When the band of the bend of OH bonded to Hf and Si (the higher in wavenumber of 2 such; one mode per cell) at the reacting site after the step O-Hf(C5H5)(OH)2* + H2O → O-Hf(OH)3* + CpH (earlier: HfCp(NMe2)3 binds at O-H and loses NMe2 as HNMe2, then H2O replaces the grafted group's NMe2 with OH, releasing HNMe2 (twice)) on Q³ α-cristobalite SiO₂(101) surface (4.9 SiOH nm⁻²) (cell area 1.6 nm²) is calculated with PBEsol (remark: not checked against measurements; the product may have lower forms; rough, from few k-points), the in-plane IR intensity per cell (x + y) is 180 km/mol.